monoclinic KCNSe [P21/c], (010) facet, 11.2 Å film | PBEsol | E_vac − E_CBM 1.74 eV
monoclinic CoZnTe2O6 [P21/c] | PBE0 | net magnetic moment μ 0.30 μB per atom
rhombohedral Pt2Te3 [R-3m] | r2SCAN+D3(BJ) | density of states within about 0.4 eV of the Fermi energy 0.288 states/eV per atom
orthorhombic GaInO3 [Cmc21] | PBEsol+D3(BJ) (remark: doubtful: it relaxed to a cell whose proportions differ from the given one's by over 8%) | formation energy from the elements -1.74 eV/atom
Pb3SnSe4 [P4/mmm], (110) surface, 9.1 Å film | LDA | E_vac − E_CBM 3.97 eV
orthorhombic NiZrGe [Pnma], (010) facet, 7.7 Å film | r2SCAN+rVV10 | work function 4.34 eV
tetragonal Mn2DyGe2 [I4/mmm], (100) facet, 3.9 Å film | PBEsol+SOC | net magnetic moment μ 2.12 μB per atom
Sb2S2Se [R-3m] | r2SCAN+D3(BJ) | a-axis length 3.931 Å | length of lattice vector c 28.20 Å
Ga3SeS2 [Cm], sheet, 1 layer | r2SCAN+D3(BJ) (remark: doubtful) | hole effective mass (harmonic mean over directions) 5.319 mₑ
tetragonal Ru3V2 [I4/mmm], neutral missing ruthenium atom (4-fold site), 25-atom cell, V-rich | r2SCAN | E_form 1.10 eV
Nb2W2S5Te3 [P3m1], Ta substituting for Nb (site 2 of 2), 1 in 6 | r2SCAN+D3(BJ) | a-axis length 3.370 Å | length of lattice vector c 26.02 Å | average distance from the impurity site to the 3 nearest atoms 2.409 Å | change in cell volume per atom 0.022 %
MgTaPt2 [P4/mmm], (110) surface, 10.1 Å film | PBEsol | theoretical E_gap 0.00 eV
cubic Al2Ta3C [P4132] | r2SCAN | a-axis length 7.058 Å
monoclinic ordered RbCl0.8I0.2 [C2/m], (100) facet, 20.5 Å film | vdW-DF2 | surface energy per unit area 0.31 J m⁻²
triclinic FeV3Sc4O12 [P-1] | HSE06 | maximum site-projected spin moment 4.149 Bohr magnetons
Y2Ni4Ga3Si [P-4m2], neutral Ga vacancy (5-fold site), 30-atom cell, from the pure elements | r2SCAN+rVV10 | E_form 2.64 eV
tetragonal GaReSi [P4/nmm] | vdW-DF-C09 | theoretical lowest direct bandgap 0.890 eV
orthorhombic PtNbSi [Pnma], (010) facet, 5.7 Å film | HISS | density of states within about 0.2 eV of the Fermi energy 0.475 states/eV per atom
tetragonal SnAg2BeS4 [I-4], indium incorporated on the tin sublattice, 1 in 4 | PBEsol | substitution energy E_sub 0.26 eV
monoclinic AlCaSiN3 [P21] | PBEsol | K0 175 GPa
tetragonal ZrLaSi [P4/nmm], hafnium incorporated on the zirconium sublattice, 1 in 8 | r2SCAN | a-axis length 4.324 Å | length of lattice vector c 8.037 Å | average distance from the impurity site to the 8 nearest atoms 2.931 Å | change in cell volume per atom -0.325 %
tetragonal MgBa5 [P4/mmm] | PBEsol | K0 10 GPa
rhombohedral TlKO2 [R-3m], (11-20) facet, 6.9 Å film | HSE06 | theoretical E_gap 2.80 eV
Ti5CuSb2 [C2/c], Zn substituting for Cu, 1 in 4 | PET-OMat-S (machine-learned potential) | substitution energy E_sub -0.38 eV
CrB-type WB, zirconium incorporated on the tungsten sublattice, 1 in 14 | HSE06 | substitution energy E_sub -1.20 eV
TiSnS3Se [Imm2], Sb substituting for Se, 1 in 6 | PBEsol | substitution energy E_sub 0.88 eV
CoFCl, atomically thin sheet | HSE06 | ionization potential (IP) 7.72 eV
hexagonal Rh3Y7 [P63mc], neutral missing yttrium atom (site 2 of 3), 40-atom cell, Y-rich | HSE06 (remark: doubtful: it includes the strain energy of another functional's geometry) | E_form 2.85 eV
tetragonal AgBO2 [I-42d] | SevenNet-l3i5 (machine-learned potential) (remark: without LO-TO splitting) | highest phonon wavenumber at q = 0 (without LO–TO splitting) 956 cm^-1
HfZrNbS6, neutral Nb-on-Zr antisite in a sheet, 36-atom cell | HSE12s | work function 5.64 eV
monoclinic PbGe2Br6 [C2/m], atomically thin sheet, 3 layers | HSE06 | theoretical E_gap 3.06 eV
AuSb3Se3 [P21/m], Si substituting for Sb (next to 2 Au and 3 Se), 1 in 12 | HSE06 | density of states within about 0.4 eV of the Fermi energy 0.257 states/eV per atom